Computed values

SrLa4Se5 [I4/mmm] by MS-B86bl => near-Fermi-level density of states (DOS, window half-width ≈ 0.2 eV) 0.525 states/eV per atom
Hf2CSe MAX phase(11-20) slab, 6.8 Å thick film by rev-vdW-DF2 => near-Fermi-level density of states (DOS, window half-width ≈ 0.2 eV) 0.648 states/eV per atom
B19 VPt(001) slab, 9.5 Å thick film by BEEF-vdW => near-Fermi-level density of states (DOS, window half-width ≈ 0.2 eV) 1.344 states/eV per atom
Y3NiGa3Si2 [P-62m] by PBEsol => near-Fermi-level density of states (DOS, window half-width ≈ 0.2 eV) 0.471 states/eV per atom, arithmetic mean of the Voigt and Reuss shear moduli 57.89 GPa, aggregate Young's modulus Y (VRH) 144.2 GPa, elastic modulus C11 142.1 GPa, elastic modulus C12 66.62 GPa, elastic modulus C13 63.33 GPa
Sr3Zn3Ga(001) slab [P-1], 14.6 Å thick film by r2SCAN => near-Fermi-level density of states (DOS, window half-width ≈ 0.2 eV) 0.631 states/eV per atom
MgFeIr2(110) slab [Fm-3m], 4.3 Å thick film by PBEsol => near-Fermi-level density of states (DOS, window half-width ≈ 0.2 eV) 1.055 states/eV per atom, spin polarization around the Fermi energy 6.51 %, maximum local spin moment 2.370 μ_B, magnetocrystalline anisotropy energy (positive for an easy axis) 0.334 meV atom⁻¹, magnetocrystalline anisotropy energy per unit film area (positive for an easy axis) 1.665 mJ/m², atomic orbital magnetic moment (most magnetic element) 0.107 μ_B
Sc6NiZn5(010) slab [Cmmm], 13.9 Å thick film by HISS => near-Fermi-level density of states (DOS, window half-width ≈ 0.2 eV) 0.473 states/eV per atom
SrLa2Ag(110) slab [P4mm], 10.6 Å thick film by v2-sregTM => near-Fermi-level density of states (DOS, window half-width ≈ 0.2 eV) 1.202 states/eV per atom
LaY2ScIn4(10-10) slab [R-3m], 7.6 Å thick film by vdW-DF3-opt1 => near-Fermi-level density of states (DOS, window half-width ≈ 0.2 eV) 0.837 states/eV per atom
Ru5Ni(10-10) slab [R32], 8.0 Å thick film by PBEsol => near-Fermi-level density of states (DOS, window half-width ≈ 0.2 eV) 1.450 states/eV per atom
BaSr2Cu [R-3m] by LDA => near-Fermi-level density of states (DOS, window half-width ≈ 0.2 eV) 1.116 states/eV per atom, average Fermi velocity 2.363 10⁵ m/s
Sc4TiIn5(110) slab [P4/mmm], 4.4 Å thick film by HSE06 => near-Fermi-level density of states (DOS, window half-width ≈ 0.2 eV) 0.243 states/eV per atom, spin polarization around the Fermi energy 26.41 %, maximum local spin moment 1.210 μ_B
Y3Ge2(100) slab [P4/mbm], 3.8 Å thick film by r2SCAN => near-Fermi-level density of states (DOS, window half-width ≈ 0.2 eV) 1.455 states/eV per atom
TaAsTe [Immm] by r2SCAN => near-Fermi-level density of states (DOS, window half-width ≈ 0.2 eV) 0.457 states/eV per atom
BaLaPd2Sb2(11-20) slab [P-3m1], 6.8 Å thick film by WC => near-Fermi-level density of states (DOS, window half-width ≈ 0.2 eV) 0.883 states/eV per atom
CoPt2Cu, (110) film, about 8 Å thick, with Rh for the outermost Co by vdW-DF2 => near-Fermi-level density of states (DOS, window half-width ≈ 0.2 eV) 1.227 states/eV per atom, spin polarization around the Fermi energy -44.10 %, maximum local spin moment 1.893 μ_B
MgAg2Cu(110) slab [Fm-3m], 6.7 Å thick film by rev-vdW-DF2 (remark: doubtful) => near-Fermi-level density of states (DOS, window half-width ≈ 0.2 eV) 0.409 states/eV per atom
SrNiSiN(100) slab [P4/nmm], 3.7 Å thick film by v2-sregTM => near-Fermi-level density of states (DOS, window half-width ≈ 0.2 eV) 0.283 states/eV per atom
Ta2Ni2GeSi(010) slab [Pmc2_1], 7.1 Å thick film by HSE06 => near-Fermi-level density of states (DOS, window half-width ≈ 0.2 eV) 0.482 states/eV per atom
Zr4SiC2P [P-6m2] by PBEsol => near-Fermi-level density of states (DOS, window half-width ≈ 0.2 eV) 0.355 states/eV per atom, arithmetic mean of the Voigt and Reuss shear moduli 110.4 GPa, aggregate Young's modulus Y (VRH) 272.6 GPa, elastic modulus C11 288.2 GPa, elastic modulus C12 92.20 GPa, elastic modulus C13 118.3 GPa
MgTi4Rh5(110) slab [P4/mmm], 8.8 Å thick film by optPBE-vdW => near-Fermi-level density of states (DOS, window half-width ≈ 0.2 eV) 0.647 states/eV per atom
Ba6Au2Al [Fmmm], (100) surface, 11.4 Å film by LDA => near-Fermi-level density of states (DOS, window half-width ≈ 0.2 eV) 0.877 states/eV per atom
Sc5Ag4Al [P4/mmm], (110) surface, 9.6 Å film by HSE06 => near-Fermi-level density of states (DOS, window half-width ≈ 0.2 eV) 0.671 states/eV per atom
Sc4TiAs5, (100) film, about 8 Å thick ({310} on the underlying cubic axes), with Hf for the outermost Sc by r2SCAN => near-Fermi-level density of states (DOS, window half-width ≈ 0.2 eV) 0.501 states/eV per atom
MnRu5Al4 [P4/mmm] by PBEsol => near-Fermi-level density of states (DOS, window half-width ≈ 0.2 eV) 0.725 states/eV per atom, spin polarization around the Fermi energy 19.06 %, arithmetic mean of the Voigt and Reuss shear moduli 120.2 GPa, aggregate Young's modulus Y (VRH) 306.3 GPa, elastic modulus C11 347.7 GPa, elastic modulus C12 167.5 GPa
La3PtCu(010) slab [C2/m], 8.1 Å thick film by r2SCAN => near-Fermi-level density of states (DOS, window half-width ≈ 0.2 eV) 0.945 states/eV per atom
Pt2PdGe4(11-20) slab [R-3m], 6.0 Å thick film by PBEsol => near-Fermi-level density of states (DOS, window half-width ≈ 0.2 eV) 0.472 states/eV per atom
SrNi4P2(001) slab [P4_2/mnm], 5.2 Å thick film by r2SCAN (remark: doubtful) => near-Fermi-level density of states (DOS, window half-width ≈ 0.2 eV) 0.705 states/eV per atom
Hf2Ti4In3(100) slab [C2/m], 20.7 Å thick film by MS-B86bl => near-Fermi-level density of states (DOS, window half-width ≈ 0.2 eV) 0.899 states/eV per atom
GeSeTe [Pmm2], 2D sheet, N = 2 layers by r²SCAN+D3(BJ) => near-Fermi-level density of states (DOS, window half-width ≈ 0.2 eV) 0.286 states/eV per atom
Sc2RuZn2(110) slab [I4/mmm], 6.8 Å thick film by PBEsol (remark: doubtful) => near-Fermi-level density of states (DOS, window half-width ≈ 0.2 eV) 0.594 states/eV per atom
Y2RhSn(100) slab [P2_1/m], 5.8 Å thick film by LDA => near-Fermi-level density of states (DOS, window half-width ≈ 0.2 eV) 0.902 states/eV per atom